[r2SCAN meta-GGA] Ca₄Ag₂N [I4₁/amd]: shear modulus = 20.2 GPa, Young's modulus = 52.7 GPa, Poisson's ratio = 0.31, calculated density = 3.89 g/cm^3, bulk modulus = 44.8 GPa, universal anisotropy = 0.34
[r²SCAN+rVV10 shifted to the HSE06 gap] Cs₃CeBi₂S₆ [C2/m]: static refractive index n(0) = 2.28, electronic dielectric constant = 5.19, n at 589 nm = 2.37, long-wavelength birefringence = 0.122, Δn at 589 nm = 0.144, V_d = 20
[r2SCAN meta-GGA] TiPd4In3 [P4/mmm]: mean net atomic charge of Ti from Bader analysis = 1.51 e, mean net atomic charge of Pd from Bader analysis = -0.78 e, mean net atomic charge of In from Bader analysis = 0.54 e
[r2SCAN meta-GGA] Yb4As2O [I4/mmm]: L* = 55, CIELAB red-green coordinate a* = 3, b* (CIELAB color) = -7, CIELAB chroma C* = 8
[r2SCAN meta-GGA] MnCoGa2 [P4/mmm]: DOS at the Fermi level = 0.29 per eV per atom
[r2SCAN meta-GGA] Y₂Ni₃PdSi₄ [P4̄m2]: mean net atomic charge of Y from Bader analysis = 1.74 e, mean net atomic charge of Ni from Bader analysis = -0.83 e, mean net atomic charge of Pd from Bader analysis = -1.05 e, mean net atomic charge of Si from Bader analysis = 0.01 e
[r2SCAN meta-GGA] Ca₂ScPd₃ [P4/mmm]: C11 = 106 GPa, C12 = 60.4 GPa, C13 = 51.6 GPa, C33 = 110 GPa, C44 = 28.2 GPa, C66 = 30.9 GPa
[r2SCAN meta-GGA] Ti₃Pd₄ [R3̄]: product of resistivity and electron mean free path along the least favourable axis = 23.0 ×10⁻¹⁶ Ω m²
[r2SCAN meta-GGA] rock-salt RbF [Fm-3m]: mean net atomic charge of Rb from Bader analysis = 0.88 e, mean net atomic charge of F from Bader analysis = -0.88 e
[r2SCAN meta-GGA] CoPd₃Ge₄ [Pm]: C44 = 70.8 GPa, C55 = 91.9 GPa, C66 = 84.0 GPa, C15 = -1.3 GPa, C25 = -6.7 GPa, C35 = -1.4 GPa
[r2SCAN meta-GGA] full-Heusler LiPd₂Ge: average Bader volume of Li = 3.0 Å³, average Bader volume of Pd = 18.5 Å³, average Bader volume of Ge = 14.7 Å³
[r²SCAN+rVV10] CsSrBr2Cl [P4/mbm]: mean atomic volume = 38.8 A^3/atom